- non-crystalline InGaZnO4, O atom (of a hydroxyl; neighbours Ga at 1.88 Å (which has 4 O), Zn at 2.06 Å (5 O); H at 0.992 Å; 0.99 Å from the defect) at interstitial H (charge +1; as a hydroxyl; nearest metals Zn at 2.3 Å, Ga at 2.4 Å, Zn at 2.8 Å, In at 3.0 Å and Ga at 3.1 Å): HSE06 on r2SCAN geometries (remark: such values missed their lab check; a learned potential made the glass; the structure isn't a minimum in HSE06; includes a lasting rearrangement of the glass) ¹⁷O C_Q -4.83 MHz, EFG asymmetry parameter η 0.51